Simulation summary

## monoclinic Sn2Zn2As3P in C2, #5, gap: HSE06, wavelength: 589, thickness: 500
an independent-particle absorption spectrum (r2SCAN+rVV10, shifted to HSE06's gap) results
calculated height of the onset of absorption above the band gap: 0.08 eV
refractive index at 589 nm: 4.14
birefringence at 589 nm: 0.120

## orthorhombic Mn2TaB4(112) in Immm, #71
r2SCAN results
work function: 4.65 eV

## triclinic Sr2CuSe3O9 in P-1, #2
r2SCAN+U results
shear modulus: 25 GPa
Young's modulus: 65 GPa

## rhombohedral Pd2CsO3 in R-3m, #166, temperature: 300, grain: 20, mass of: O, mass: 64.0
Boltzmann equation in r2SCAN, with O's mass set to 64 results
share of the lattice thermal conductivity that is tunnelling between modes at 300 K by the Boltzmann equation in r2SCAN, with one element's mass changed: 4.07 %
share of the heat-carrying phonons' scattering that is by four-phonon collisions at 300 K by the Boltzmann equation in r2SCAN, with one element's mass changed: 7.2 %
free path beyond which half of the heat is carried at 300 K by the Boltzmann equation in r2SCAN, with one element's mass changed: 15.9 nm
lattice thermal conductivity along a at 300 K by the Boltzmann equation in r2SCAN, with one element's mass changed: 5.88 W/(m K)
lattice thermal conductivity along b at 300 K by the Boltzmann equation in r2SCAN, with one element's mass changed: 5.88 W/(m K)
lattice thermal conductivity along c at 300 K by the Boltzmann equation in r2SCAN, with one element's mass changed: 1.79 W/(m K)

## hexagonal Er2CTe in P63/mmc, #194
r2SCAN+rVV10 results
density: 9.26 g/cm³
energy above competing phases: -70 meV/atom
states at Fermi level: 0.11 per eV per atom

## hexagonal CdMg3 in P63/mmc, #194
r2SCAN, intrinsic part, bands filled at 300 K results
remark: two meshes differ by 36
spin Hall conductivity in r2SCAN with the spin along its own flow: 22 ħ/e S/cm

## monoclinic Sn3Sr2O8 in C2/m, #12
r2SCAN results
energy of formation: -2.32 eV per atom

## tetragonal AlNi4La2Si3(112) in P-4m2, #115, no spin
r2SCAN results
work function: 3.51 eV

## trigonal AlNaPH in P3m1, #156
r2SCAN+rVV10 results
shear modulus: 29 GPa
Young's modulus: 71 GPa

## tetragonal AlGaCu2Se4 in I-4, #82
r2SCAN+rVV10 results
lattice thermal conductivity in its best direction at 300 K by the Boltzmann equation in r2SCAN: 7.58 W/(m K)

## spinel nickel germanate
r2SCAN+U results
gain of a non-collinear order over the lowest collinear one: 0.6 meV per magnetic atom
gain of a non-collinear order with the crystal held: 0.6 meV per magnetic atom
gain of a non-coplanar order over the lowest flat or collinear one: 0.0 meV per magnetic atom
gain of the lowest order found, collinear or not, over the try's own: 1.2 meV per magnetic atom
angle between the nearest spins that lie on no one line: 45 °
net moment per magnetic atom with spins free to turn: 0.00 μB

## tetragonal BeAg2SiTe4 in I-42m, #121
HSE06 results
calculated least direct gap: 0.96 eV
density: 5.61 g/cm³
energy above competing phases: 62 meV/atom

## Ca2Ni2Cu in Cmce
r2SCAN+rVV10 results
bulk modulus: 73 GPa

## monoclinic InMgAgTe3 in Cm, #8, temperature: 300
r2SCAN results
lattice thermal conductivity along c at 300 K by the Boltzmann equation in r2SCAN: 1.93 W/(m K)
rise in the lattice thermal conductivity in r2SCAN at 300 K with one isotope of each element: 0.82 %

## NaGaTeSe in I212121
r2SCAN+rVV10 results
net moment: 0.00 μB per atom

## hexagonal SnHf3(0001) in P63/mmc, #194
r2SCAN results
work function: 4.22 eV

## hexagonal Sr3CoC3N3 in P63/m, #176, temperature: 300
HSE06 results
lattice thermal conductivity in its best direction at 300 K by the Boltzmann equation in HSE06: 2.67 W/(m K)
mean lattice thermal conductivity with one isotope of each element at 300 K by the Boltzmann equation in HSE06: 1.85 W/(m K)
share of the heat-carrying phonons' scattering that is by four-phonon collisions at 300 K by the Boltzmann equation in HSE06: 32.0 %
free path beyond which half of the heat is carried at 300 K by the Boltzmann equation in HSE06: 16.7 nm
lattice thermal conductivity along a at 300 K by the Boltzmann equation in HSE06: 1.44 W/(m K)
lattice thermal conductivity along b at 300 K by the Boltzmann equation in HSE06: 1.44 W/(m K)

## Hf3Al3N in Fd-3m
HSE06 results
calculated band gap: 0.00 eV

## trigonal Ta2Mn4O9 in P-3c1, #165
r2SCAN results
density: 6.92 g/cm³
energy above competing phases: -19 meV/atom
cohesive energy: 6.12 eV/atom
experimental value: density = 6.81 g/cm³ (hexagonal, Mn4Nb2O9 type, X-ray density)

## ilmenite SnTiO3
r2SCAN+rVV10 results
net moment: 0.00 μB per atom

## trigonal SnSrTeO6 in P312, #149
r2SCAN results
volume: 14.6 Å³ per atom

## Zn4OS3 in P-43m, temperature: 300, carriers: holes, doping: 19
r2SCAN results
ratio of the best axis's peak power factor with holes at 300 K by AMSET to the worst axis's at that doping: 1.0
peak figure of merit with holes at 300 K for an assumed lattice: 0.55
holes' deformation potential: 2.0 eV
electronic permittivity, as AMSET was given it: 5.4
static permittivity, as AMSET was given it: 9.4

## orthorhombic LaGeBi in Cmcm, #63
phonons alone in PBEsol, at 300 K, with spin-orbit coupling results
phonon-limited resistivity at 300 K, with spin-orbit coupling: 29.03 μΩ cm
mean free path of electrons at 300 K, with spin-orbit coupling: 8.7 nm

## γ-ZrH in P42/mmc
r2SCAN, from the optical spectrum results
plasma energy of the free electrons: 3.96 eV

## orthorhombic Bi3Ir in Pnma, #62
r2SCAN+D4 results
energy of formation: 0.02 eV per atom

## cubic AcAs in Fm-3m, #225, temperature: 600, carriers: holes, doping: 19
r2SCAN results
polar phonon's effective energy: 22 meV
longitudinal modulus, as AMSET was given it: 118 GPa

## tetragonal PbIn2Se(103) in I-42d, #122
r2SCAN+rVV10 results
surface energy: 0.47 J/m²

## tetragonal HgMgSi2P4 in I-4, #82
r2SCAN results
density: 4.02 g/cm³
energy above competing phases: -6 meV/atom
cohesive energy: 3.47 eV/atom

## orthorhombic SnPdPr in Pnma, #62
r2SCAN results
remark: 4f moments left out
net moment: 0.00 μB per atom

## orthorhombic holmium(III) sulfide (Ho2S3) in Pnma, #62
HSE06, without spin-orbit coupling results
remark: 4f levels left out
calculated band gap in the photodiode: 1.17 eV

## rhombohedral CuGePS in R3m, #160
r2SCAN results
density: 4.42 g/cm³
energy above competing phases: -13 meV/atom
cohesive energy: 3.82 eV/atom
states at Fermi level: 0.02 per eV per atom

## hexagonal GaYO3 in P63cm, #185
r2SCAN+rVV10 results
bulk modulus: 178 GPa